First-principles data

| Compound | Space group | Method | Result |
|---|---|---|---|
| Au-In compound Au$_{5}$In | C2/m | PET-OMat-S (machine-learned potential) | polycrystalline shear modulus in the Voigt-Reuss-Hill approximation 11.09 GPa; modulus of elasticity (Hill average) 32.24 GPa; Poisson's ratio (Voigt–Reuss–Hill average) 0.453; polycrystalline longitudinal elastic wave velocity v$_{l}$ 2.811 km/s; aggregate shear-wave velocity V$_{S}$ 0.823 km/s; θ$_{D}$ from elastic constants 105.4 K |
| Ba-Cu-Al compound Ba$_{2}$Cu$_{3}$Al | Cm | PET-MAD-S 1.6 (machine-learned potential) | polycrystalline shear modulus in the Voigt-Reuss-Hill approximation 9.09 GPa; modulus of elasticity (Hill average) 24.79 GPa; Poisson's ratio (Voigt–Reuss–Hill average) 0.364; polycrystalline longitudinal elastic wave velocity v$_{l}$ 2.811 km/s; aggregate shear-wave velocity V$_{S}$ 1.298 km/s; θ$_{D}$ from elastic constants 148.4 K |
| Ti$_{2}$NiPtGe$_{2}$ (titanium nickel platinum germanide) | P-4m2 | DFT-PBEsol | polycrystalline shear modulus in the Voigt-Reuss-Hill approximation 75.43 GPa; modulus of elasticity (Hill average) 196.0 GPa; highest zone-center phonon frequency of the computed cell 306.5 cm^-1; mixing energy relative to TiPtGe and TiNiGe in the F-43m structure 20.17 meV/atom; Poisson's ratio (Voigt–Reuss–Hill average) 0.299; polycrystalline longitudinal elastic wave velocity v$_{l}$ 5.539 km/s |
| SrTiPt | P4/nmm | SevenNet-l3i5 (machine-learned potential) | polycrystalline shear modulus in the Voigt-Reuss-Hill approximation 7.69 GPa; modulus of elasticity (Hill average) 22.06 GPa; C$_{11}$ 69.54 GPa; C$_{12}$ 64.44 GPa; C$_{13}$ 50.30 GPa; C$_{33}$ 54.22 GPa |